DFT results

Task: estimate the HSE06 result for ordered ZnP0.5As1.5 [Cmc21] (remark: doubtful: it includes the strain energy of another functional's geometry).
Answer: formation enthalpy -0.15 eV per atom

Task: estimate the PET-MAD-S 1.6+D3(BJ) (machine-learned potential) result for Hg2Mg5S4Se3 [R3m] (biaxially strained by +4.5% in the (11-20) plane).
Answer: V/N 26.0 A^3/atom